* bare W(110), reaction pyrrole → C4H4N* + H* (by C-H scission), 1.13 nm² cell: r2SCAN+rVV10 transition-state Bader charge of the reacting W atom 0.30 e, transition-state Bader charge of the reacting C atom -0.22 e, transition-state Bader charge of the reacting H atom -0.09 e